Within RPBE on r2SCAN geometries, an added Bi atom in a-W<sub>39</sub>Si<sub>23</sub>N<sub>38</sub> (relaxed from the largest voids, mean over sites) (remark: not checked against measurements; a learned potential made the glass; an estimate, as the glass settled further at some sites; the glass settled further at some sites) is found to have a solution energy relative to bulk Bi of 2.27 eV.
An O atom (bonded to 1 In and 2 Ga; 2.62 Å from the defect) at an O vacancy with one H 3.7 Å away (charge -1; as H on metal; the missing O was bonded to 4 In; the metals nearest to the vacant site are Ga at 1.7 Å, In at 1.7 Å, In at 1.8 Å, In at 3.2 Å and Zn at 3.6 Å) in a-In–Ga–Zn–O with cation ratio In:Ga:Zn = 4:1:1 was studied in HSE06 on r2SCAN geometries (remark: such values missed their lab check; a learned potential made the glass; it may ionize in a larger cell; metals trap two of the electrons, and in HSE06 such forms are almost never as stable as charge +1), where its ¹⁷O quadrupolar coupling constant C_Q equals 5.51 MHz.
Within HSE06 ΔSCF on r2SCAN+rVV10 geometries, a C atom (in a molecule with no bond to the surface; bonded to 3 H and C; C-C 1.50 Å; one of 2 alike) of intact adsorbed (2,4-dimethylpentadienyl)(ethylcyclopentadienyl)ruthenium on amorphous SiO2 with 4.1 OH per nm² (coverage 0.69 per nm²) (remark: not checked against measurements; one small patch, and a learned potential made the glass; the surface is metastable, as it has a lower form) is found to have a core-level C 1s binding-energy shift (relative to C bonded to 3 H and C in gaseous Ru(EtCp)(dmpd), C-C 1.50 Å) of 0.09 eV.
An ordered monolayer of the amine C10H6F17N (R-NH2 → RNH2*, R = 1H,1H,2H,2H-perfluorodecyl) on clean NiAl(110) surface (2.89 molecules per nm², 1 per cell) was studied in rev-vdW-DF2 (remark: not checked against measurements), where its grafting energy per molecule from the vapour onto the ungrafted surface (favourable when negative) equals -1.58 eV, its grafting energy per unit area from the vapour onto the ungrafted surface (negative = favourable) equals -4.6 eV/nm² and its bare-substrate work function equals 4.92 eV.
A titanium atom occupying an aluminum lattice site complexed with a beryllium atom occupying an aluminum lattice site (Ti<sub>Al</sub>–Be<sub>Al</sub>) in aluminum nitride (charge -1, spin 1/2, about Cs symmetry, nucleus: Al with 4 N at 1.88 to 1.90 Å, 2.94 Å from the atom with the most spin, mean of 2 alike) was studied in HSE06 (remark: the isotropic part lacks core polarization), where its isotropic component of the aluminum-27 hyperfine interaction equals 13.9 MHz and its ²⁷Al anisotropic hyperfine constant b (A∥ = a + 2b) equals 0.61 MHz.
Within LAK on r2SCAN geometries, an O atom (bonded to 3 In at 2.06 to 2.15 Å) in amorphous In-Zn oxide (In:Zn = 5:1) (defect-free, quenched sample 3) (remark: such values missed their lab check; a learned potential made the glass) is found to have a ¹⁷O quadrupolar coupling constant C_Q of 4.74 MHz.
a free-standing (001) film of 6 cation layers cut from antipolar orthorhombic (Pbca) Hf0.5Zr0.5O2 (indexed on a 10.0 × 5.2 × 5.1 Å cell, Hf and Zr in alternate planes, with 2 × (O replaced by 2 F) on each face per 53 Å² cell) was studied in one-shot HSE06 on r2SCAN+rVV10 orbitals and geometries (remark: not checked against measurements; the k-mesh can miss a band edge), where its energy from the valence band maximum to the vacuum level (average of both surfaces) equals 9.27 eV, its χ (mean of both faces) equals 3.33 eV and its calculated E<sub>g</sub> (counting any surface states) equals 5.94 eV.
The reaction Ga(CH3)3(g) → Ga(CH3)2* + CH3* (dissociative adsorption; Ga(CH3)2 goes to the As atom and CH3 to the In atom) at two bonded surface atoms (bare In and bare As) on unpassivated clean GaAs(110) surface (1.35 nm² cell) was studied in r2SCAN+rVV10 (remark: not checked against measurements; the adsorbed state is at another site), where its binding energy before reaction (negative if bound) equals -0.97 eV.
Within RPBE//rev-vdW-DF2, Co(iPr-dad)2 adsorbed on Co/Si-terminated CoSi(100) precovered with 14.1 Si per nm² (1.56 nm² cell, iPr-dad: 1,4-diisopropyl-1,4-diazabutadiene) (remark: the same calculation in rev-vdW-DF2 missed its lab check on clean surfaces; the surface itself rearranges) is found to have an adsorption energy (negative values indicate binding) of 0.39 eV and a shift in adsorption energy vs. the clean surface (positive if weaker) of -0.37 eV.
The oxygen vacancy complexed with a gallium atom occupying a zinc lattice site (V<sub>O</sub>–Ga<sub>Zn</sub>) in zinc oxide (net spin 0 μB at charge +3 and 1 μB at charge +2, in a metastable form at charge +3) was studied in DD-r2SCAN (remark: one charge is never the lowest (negative U); the pair isn't bound at some charges; from an extrapolated curve; such barriers missed their lab check, and real ones can be far lower), where its ΔE<sub>b</sub> for electron capture, q = +3 (classical, from potential energy curves along the configuration coordinate) equals 0.08 eV, its nonradiative electron capture barrier in the Marcus approximation, charge state +3 before capture equals 0.04 eV and its Marcus hole-capture barrier, q = +2 equals 0.02 eV.
subsurface N_i in Cu(111) (the most weakly bound atom of an adsorbed layer of 9.9 N atoms/nm² (5 per cell), with the others left on the surface, most stable site up to 2.15 Å deep) was studied in rev-vdW-DF2 (remark: the layer reconstructs the surface, and other reconstructions may be lower; metastable, as a structure with a displaced host atom lies over 1 eV lower), where its N height above the topmost atoms of the clean surface equals -0.90 Å, its r(N–nearest Cu) equals 1.87 Å, its distance between N and its nearest N neighbour in the adsorbed layer equals 3.48 Å and its net Bader charge of N equals -1.14 e.
an added Y atom in a-Ta<sub>50</sub>N<sub>32</sub>O<sub>18</sub> (relaxed from the largest voids, mean over sites) was studied in RPBE on r2SCAN geometries (remark: the same calculation in r2SCAN missed its lab check; a learned potential made the glass; other atoms move most in some hops; single hops understate the barrier to diffusion), where its min E<sub>m</sub> (single hop) equals 1.65 eV and its solution energy at the saddle point of the lowest-barrier hop, relative to bulk Y equals -0.06 eV.
A nitrogen atom occupying an oxygen lattice site complexed with a magnesium atom occupying a zirconium lattice site (N<sub>O</sub>–Mg<sub>Zr</sub>) in monoclinic zirconia (in its lowest form at each charge) was studied in HSE06 (remark: the supercell may bias an open shell's anisotropy; its two charges lie on unlike sites or axes; a charge isn't stable at this strain; not checked against measurements), where its defect level E(+1/0) − E<sub>v</sub>, (001) biaxial strain of -2% equals 2.205 eV.
Within optB88-vdW//rev-vdW-DF2, the reaction N2H4* → NH2NH* + H* on Ir(211) precovered with 1.6 acac per nm² (1.82 nm² cell, acac: acetylacetonate) (remark: the same calculation in rev-vdW-DF2 missed its lab check on clean surfaces' barriers; the layer has a lower arrangement that the search missed; the layer rearranges into a lower form than its reference; the search may have missed a lower arrangement of the layer; any barrier to entering the layer is left out) is found to have a transition-state energy relative to the gas-phase reactant of -1.26 eV.
An S atom (bonded to 4 F, and to 2 Ru of the surface) of intact adsorbed SF4 on Ru(0001), with a quarter layer of O in hcp hollows (2×2) (coverage 0.99 per nm²) was studied in RPBE ΔSCF on r2SCAN+rVV10 geometries (remark: not checked against measurements; at best metastable, as a reacted form is lower; a bond of the surface opens), where its E<sub>B</sub>(S 2p3/2) + Φ(adsorbate-free surface) − E<sub>B</sub>(S 2p3/2 of S bonded to 4 F in gas-phase SF<sub>4</sub>) equals -5.41 eV.
Within BEEF-vdW on rev-vdW-DF2 geometries, an ordered monolayer of the sulfonic acid C12H26O3S (R-SO3H → RSO3* + H*, R = dodecyl, H* on a surface anion) on bare tetragonal SrTiO3(001), TiO2-ended (4.95 molecules per nm², 3 per cell) (remark: this kind of calculation missed its lab check; such changes were mostly too negative) is found to have a change in work function after coating, taken as the vacuum-level step with band bending neglected of -0.12 eV.
A Zn atom (bonded to 4 O; 3.22 Å from the defect) at an O vacancy with two H 4.1 and 4.2 Å away (charge 0; as two H on metals; the missing O was bonded to 4 In; the metals nearest to the vacant site are In at 2.3 Å, In at 2.6 Å, In at 2.6 Å, In at 2.8 Å and Zn at 3.0 Å) in In-Zn-O in the amorphous phase (In:Zn at. ratio 1:2) was studied in HSE06 on r2SCAN geometries (remark: such values missed their lab check; a learned potential made the glass), where its ⁶⁷Zn quadrupolar coupling constant C_Q equals 43.0 MHz.
Within r2SCAN, an In atom (with a share of the trapped electrons; neighbours O at 2.06, 2.24, 2.24 and 2.38 Å; nearest metal In at 3.19 Å; 3.72 Å from the defect) at interstitial H (charge -1; as a hydroxyl; nearest metals In at 2.6 Å, In at 2.7 Å, In at 2.7 Å, In at 2.8 Å and In at 2.9 Å) in non-crystalline In<sub>2</sub>O<sub>3</sub> (remark: a learned potential made the glass; it may ionize in a larger cell; metals trap two of the electrons, and in HSE06 such forms are almost never as stable as charge +1; includes a lasting rearrangement of the glass) is found to have a change in s-orbital occupation in the atomic sphere relative to the same atom in the defect-free structure of 0.15.
Within r2SCAN, an In atom (bonded to 5 O and 1 H; to 5 O without the defect; 2.07 Å from the defect) at an O vacancy with one H 2.5 Å away (charge -1; as H on metal; the missing O was bonded to 2 In and 1 Ga; the metals nearest to the vacant site are In at 1.4 Å, Ga at 1.6 Å, In at 2.2 Å, In at 3.2 Å and In at 3.5 Å) in a-In–Ga–Zn–O with cation ratio In:Ga:Zn = 10:1:1 (remark: such values missed their lab check, which had only other elements; a learned potential made the glass; metals trap two of the electrons, and in HSE06 such forms are almost never as stable as charge +1) is found to have a ¹¹⁵In quadrupole coupling C_Q (eQV_zz/h) of -201 MHz and a quadrupolar asymmetry parameter η<sub>Q</sub> of 0.67.
Within LAK on r2SCAN geometries, 4H-SiC (P63mc) with Se on 2.78% of the Si sites (1.3×10²¹ cm⁻³) (periodic array of neutral dopants, site beside 4 C (quasi-cubic), at the undoped r2SCAN lattice, site symmetry 3m, no spin-orbit coupling) (remark: not checked against measurements; another form is close in energy, and other methods may prefer it) is found to have a ⟨E⟩ of the Se p level in the conduction band w.r.t. the valence band top of 3.52 eV, a bottom of the Se p level in the conduction band (above the valence band edge) of 3.12 eV, a Se p level top in the CB, measured from the VBM of 3.92 eV, an occupation of the Se p-like state in the conduction band of 0.0 % and a share on Se of the Se p level in the conduction band of 29 %.
Within HISS, a Si dangling bond (backed by three Si) near the interface of Al2O3 on Si(001) (0.9 Å into the Si from interface 1, the upper (001) face of Si against Al2O3, total charge -1, reaction: Si-H → H in one of that atom's back bonds) (remark: one path at one site in one model; more than one step, with one saddle converged; the same calculation in HSE06 missed its lab check) is found to have an energy of the transition state relative to the neutral passivated site alone and an electron at the conduction edge of Si of 2.13 eV.
Within LAK on r2SCAN geometries, an O atom (bonded to 1 In and 3 Zn; 3.49 Å from the defect) at interstitial H (charge -1; as a hydroxyl; nearest metals Ga at 2.4 Å, In at 2.5 Å, Ga at 2.5 Å, Zn at 2.6 Å and Zn at 2.6 Å) in a-In–Ga–Zn–O with cation ratio In:Ga:Zn = 5:1:6 (remark: such values missed their lab check; a learned potential made the glass; it may ionize in a larger cell; metals trap two of the electrons, and in HSE06 such forms are almost never as stable as charge +1; includes a lasting rearrangement of the glass) is found to have a ¹⁷O quadrupolar coupling constant C_Q of -4.37 MHz.
Within r2SCAN+rVV10, SiH2(NEt2)2 adsorbed on bare GaAs(110) (coverage 0.55 per nm², intact) is found to have an adsorption-induced deformation energy of the surface of 0.50 eV, an adsorbate deformation energy of 0.45 eV, an interaction energy of adsorbate and substrate frozen in their adsorbed geometries of -2.00 eV and a nonlocal vdW term of the adsorption energy of -0.65 eV.
Within r2SCAN+rVV10, one Ne atom in amorphous LaAlO3 (at one cell's bottleneck, in a ring of 2 Al, 2 La and 4 O atoms, centred 1.15 Å from the nearest atom of the undisturbed glass, closest contact Ne to O 2.33 Å) (remark: not checked against measurements; a learned potential made the glass; bonds of the glass change; the top is approximate, as no saddle converged) is found to have an E<sub>TS</sub> − E<sub>gas</sub> for permeation (TS: highest point of the easiest path through the glass, gas: free-gas reference state) of 1.80 eV, an activation energy for diffusion, from the most stable site to the top of the easiest path through the glass of 1.46 eV and a zero-point vibrational energy correction to the permeation barrier height of 0.04 eV.
An In atom (bonded to 6 O at 2.12 to 2.35 Å) in a-In–Ga–Zn–O with cation ratio In:Ga:Zn = 2:1:2 (defect-free, quenched sample 6) was studied in r2SCAN with semicore states (remark: such values missed their lab check, which had only other elements; a learned potential made the glass), where its ¹¹⁵In quadrupole coupling C_Q (eQV_zz/h) equals 101 MHz.
A surface Si atom (bonded to 3 Ge, and to O of the adsorbate; 1.6 Å below the adsorbate-free surface's top heavy atom) beside adsorbed atomic O on clean, dimerized Si<sub>0.5</sub>Ge<sub>0.5</sub>(100) with p(2x2) dimer buckling (coverage 0.82 per nm²) was studied in PBEsol ΔSCF on r2SCAN+rVV10 geometries (remark: one random arrangement of the alloy; a bond of the surface opens), where its Si 2p3/2 core ionization energy (relative to the vacuum level of the surface with no adsorbate, calibrated using one experimental peak) equals 104.94 eV and its Si 2p3/2 CLS relative to the substrate component equals 0.65 eV.
The recoil ejection of Al from the surface of fluorinated alpha-Al<sub>2</sub>O<sub>3</sub> (0001) with 15.3 bridge-bonded F/nm² (kick along the outward normal to the Al atom, which has 6 Al-O bonds to the surface and lies 2.89 Å below the highest atom, 1.37 nm² cell at 0 K) was studied in r2SCAN (remark: not checked against measurements), where its E<sub>removal</sub> (neutral Al to infinite separation, unrelaxed) equals 17.98 eV.
Within PBE0-D3(BJ)/SMD//B3LYP-D4, the aqueous cleavage of the Si-H bond of Si-H on the dimer of a nine-atom cage cut from Si(100) and capped with H (a cluster model of silicon) by OH⁻ with N(CH3)4⁺ (3 further explicit waters, etchant at 1 mol/L, its parts already together, associative path) (remark: this method missed its lab check; the change with temperature is unreliable) is found to have a log10 of the per-bond transition state theory rate in s⁻¹ at 80 °C with 1 M preformed etchant complex of 2.5.
Within r2SCAN-D4/SMD//B3LYP-D4, the aqueous cleavage of the Si-N bond of Si(OSi(OH)3)(OH)2-NHSiH3 (a cluster model of nitride with silica on it) by OH⁻ with N(CH3)4⁺ (3 further explicit waters, etchant at 1 mol/L, its parts already together, associative path) (remark: this method missed its lab check) is found to have a Gibbs free energy of association of the separated reactants into the reactant complex at 25 °C of -41.5 kJ/mol, a relative Gibbs energy of TS1 (Si-O bond forming and H transfer, 25 °C, separated reactants taken as zero) of 7.1 kJ/mol, a free energy of intermediate 1 (adduct) at 25 °C with respect to the separated reactants of -7.5 kJ/mol, a ΔG‡(TS2, H transfer) measured from the separated reactants at 25 °C of 6.7 kJ/mol, a second-intermediate free energy referenced to the free reactants (adduct, 25 °C) of -8.1 kJ/mol and a G(product complex) − G(separated reactants) at 25 °C of -67.7 kJ/mol.
Within ωB97X-D3(BJ), the gas-phase protonolysis TS for HfF<sub>4</sub> + HBr → HfBrF<sub>3</sub> + HF (singlet path) is found to have a d(H–F) of the forming bond of 1.26 Å and a Mayer bond order of the developing hydrogen–fluorine bond of 0.32.
Within HSE06 on r2SCAN geometries, a Ga atom (bonded to 4 O; 2.33 Å from the defect) at an O vacancy holding one H (charge +1; as H on metal; the missing O was bonded to 2 Ga and 1 Zn; nearest metals Ga at 1.7 Å, Zn at 2.0 Å, Ga at 2.5 Å, Ga at 2.8 Å and Ga at 3.2 Å) in Ga-Zn-O in the amorphous phase (Ga:Zn at. ratio 5:1) (remark: such values missed their lab check; a learned potential made the glass) is found to have a ⁷¹Ga C_Q of 26.7 MHz.
A boron atom occupying an arsenic lattice site (B<sub>As</sub>) in Al<sub>8</sub>SbAs<sub>7</sub> (F-43m) (an ordered alloy, on the 4b site with 4 Al neighbours at a mean 2.48 Å) was studied in r2SCAN, where its Bader charge of the B atom in charge state -2 equals -2.97 e.